DFT results

Compound & Symmetry & Theory & Remark & Relative energy vs. the wurtzite polymorph [meV per atom] \\
\hline
NaCl-type gallium mononitride & - & GGA-PBEsol & - & 429.8 \\
aluminium nitride & P6_3/mmc, #194 & r²SCAN & - & 340.4 \\
zinc-blende magnesium selenide & F-43m, #216 & r²SCAN & - & 5.31 \\
rock-salt LaN & Fm-3m & PET-MAD-S 1.6 (machine-learned potential) & doubtful & -76.99 \\
BeTe & F-43m & AM05 & doubtful: it includes the strain energy of another functional's geometry & -4.29 \\
beryllium monosulfide & P4_2/mnm, #136 & GGA-PBEsol & - & 55.36 \\